Calculated properties

Calculations on IrI2* dissociation to IrI* + I* on the IrAl(110) surface exposing both Al and Ir with rev-vdW-DF2 yield an Ir-I separation at the saddle point for the dissociating bond of 3.33 Å, a magnitude of the imaginary frequency at the transition state in the rigid-slab approximation of 22 cm^-1, a Q_ads^TS (Bader, net) of -1.41 e and a zero-point vibrational energy correction to the forward reaction barrier of -0.01 eV.